First-principles data

TiAu4Zn3 [P4/mmm], neutral Au vacancy, 32-atom cell by DFT (PBEsol) → density of states within about 0.4 eV of the Fermi level 0.512 states/eV per atom
CdTlKSiS4 [No. 23] by HSE06 hybrid DFT → hole mass (harmonic mean over directions) 1.418 m_e
Sr2PdAuIn4 [Amm2] by HSEsol → calculated band gap 0.00 eV
Pd3La2Si3 [No. 59], substitutional Pt impurity at the Pd site (site 1 of 3), 1 in every 12 substituted by PET-MAD-S 1.6 (machine-learned potential) → substitution energy -0.46 eV
PbSnCd2Ag4Te8 [No. 38] by SevenNet-l3i5 (machine-learned potential) → shear modulus (Hill average) 9.45 GPa, Young's modulus (Hill average) 25.81 GPa, highest zone-centre vibration of the computed cell 161.5 cm⁻¹, energy of mixing from Ag2CdSnTe4 and Ag2CdPbTe4 in the I-42m structure 1.777 meV/atom, Poisson's ratio (Hill average) 0.365, longitudinal speed of sound in a polycrystal 2.766 km/s
Bi2Sb2S3Te3 [No. 6], nanosheet, 1L by DFT-LDA → hole mass (harmonic mean over directions) 0.414 m_e
wurtzite MgTe [No. 186], substitutional Pd impurity at the Mg site, 1 in every 36 substituted by r²SCAN+D3(BJ)-ATM → net spin moment of the cell 2 μB, largest spin moment on one atom 0.776 μB
SrAl2Se2Te2 [Cccm], neutral Se-on-Te antisite, 28-atom cell by DFT-LDA → calculated widest gap near the Fermi level 2.039 eV, calculated gap between filled and empty levels 2.039 eV
LaRu2Sb2 [I4/mmm] by r2SCAN meta-GGA → energy of formation -0.60 eV/atom
TiS [P63/mmc], P substituting for S, 1 in 18 by DFT (PBEsol) → density of states within about 0.4 eV of the Fermi level 0.563 states/eV per atom
VMnYSi2(1 0 0) surface [No. 119], 7.6 Å slab by DFT (PBEsol) (remark: doubtful) → density of states within about 0.2 eV of the Fermi level 0.751 states/eV per atom, spin polarisation near the Fermi level -12.05 %, largest spin moment on one atom 1.925 μB
CuAu2(0 0 1) surface [No. 139], 17.2 Å slab by r²SCAN+rVV10 → work function 5.00 eV
In3AuYb3Ge2(10-10) surface [No. 189], 12.6 Å slab by GAM → density of states within about 0.2 eV of the Fermi level 0.401 states/eV per atom
Ru3Ca2O8 [No. 1], substitutional Ir impurity at the Ru site (site 2 of 3), 1 in every 6 substituted by SCAN (remark: doubtful) → net spin moment of the cell 5.001 μB, largest spin moment on one atom 1.503 μB
Zn2CdMgO4 [No. 121], neutral Zn on the Cd site, 32-atom simulation cell by M08-SO → calculated widest gap near the Fermi level 4.888 eV, calculated gap between filled and empty levels 4.888 eV
Cu2TlCsCl4(1 0 0) surface [No. 23], 14.7 Å slab by r²SCAN+D3(BJ)-ATM (remark: doubtful: it includes the strain energy of another functional's geometry) → surface energy 0.20 J/m2
In6N5As [Cm], neutral In vacancy (site 3 of 4), 36-atom cell, from the pure elements by MACE-MPA-0 (machine-learned potential) (remark: doubtful: a label or description may not fit the structure that was computed) → defect formation energy 1.87 eV
Sr5Au4Ge [P4/mmm], La substituting for Sr (site 3 of 3), 1 in 20 by r2SCAN meta-GGA (remark: doubtful) → substitution energy -0.36 eV
Sc4BiSe3 [Pmmm], neutral Sc-on-Bi antisite, 32-atom cell by r2SCAN meta-GGA → mean outward shift of the defect site's first shell of neighbours -0.133 Å, largest shift of a host atom 0.593 Å
Sn4Au2Ni [No. 12] by r2SCAN meta-GGA → lattice constant a 12.73 Å, lattice constant b 4.131 Å, lattice constant c 6.833 Å, density 10.08 g/cm³, mean distance to the nearest neighbour 2.659 Å, β of the conventional cell 121.8 °
AuLa(0 0 1) surface [No. 62], 8.9 Å slab by HSE06 hybrid DFT → work function 2.73 eV
Sn4IrPt3La2 [No. 21], neutral La vacancy defect, vs. pure elements, 30 atoms/cell by MACE-MPA-0 (machine-learned potential) → defect formation energy 3.83 eV
Al4Cu2Co(11-20) surface [No. 166], 5.5 Å slab by r2SCAN meta-GGA → mean distance to the nearest neighbour 2.451 Å, distance between the film's outermost nuclei 4.288 Å, shortest distance between two atoms 2.400 Å
Sn4Pt3(0 0 1) surface [No. 12], 5.4 Å slab by HSE12s (remark: doubtful) → density of states within about 0.2 eV of the Fermi level 0.523 states/eV per atom
Sr2Pt3NiAl4 [C222], La substituting for Sr, 1 in 6 by BEEF-vdW → density of states within about 0.4 eV of the Fermi level 0.566 states/eV per atom
RhZnCuO4 [No. 74], substitutional Cd impurity at the Zn site, 1 in every 4 substituted by r2SCAN meta-GGA → density of states within about 0.4 eV of the Fermi level 0.592 states/eV per atom
InCdSbS [No. 160], substitutional Cu impurity at the Cd site, 1 in every 7 substituted by DFT (PBEsol) (remark: doubtful) → substitution energy 0.90 eV
Y2Se3 [C2/c], (010) surface, 12.0 Å film by GW (G₀W₀@PBE) → calculated band gap 3.29 eV
TiPt2S5Se [P3m1], As substituting for Se, 1 in 4 by HSE06+D3(BJ) → calculated gap between filled and empty levels 0.000 eV
BiAlSr2O6(1 0 0) surface [No. 87], 11.1 Å slab by r²SCAN+rVV10 → ionization energy 5.95 eV
Ni5CoRh4(1 0 0) surface [No. 12], 12.8 Å slab by DFT (PBEsol) → surface energy 2.67 J/m2
YScN2 [I41/amd], (001) surface, 11.6 Å film by HSE06 hybrid DFT → calculated band gap 1.08 eV